DFT results

1. Mn3Ga intermetallic (#11), (010) in-plane biaxial strain of +1%: PBE cell volume per atom 12.6 Å³/atom
2. Sn2GeSi (#115): r²SCAN E_form 0.10 eV per atom
3. hafnium tantalum carbide HfTaC2 (#166), (0001) in-plane biaxial strain of -0.5%: PBE cell volume per atom 11.8 Å³/atom
4. thorium ruthenium silicide ThRu2Si2 (#139): AM05 cell volume per atom 16.8 Å³/atom